When FeB2O4 (space group C2/c, #15) is calculated with r²SCAN (remark: not the ground state), the maximum local spin moment is 3.617 Bohr magnetons.
We ran HSE06 on a (111) film of Ti6In2N (about 10 Å thick (on the ordered crystal's own axes), with Al for the outermost In) and found that its maximum local spin moment is 0.979 Bohr magnetons.
We ran DD-r²SCANH on Ta substituting for Ag in delafossite AgInO2 (space group R-3m) (1 in 7) (remark: doubtful: differences from other cells or methods may come from unequal k-meshes, smearings or other settings) and found that its maximum local spin moment is 0.747 Bohr magnetons.
When ErSeO3Cl (space group Pnma, #62) is calculated with HSEsol, the maximum local spin moment is 2.962 Bohr magnetons.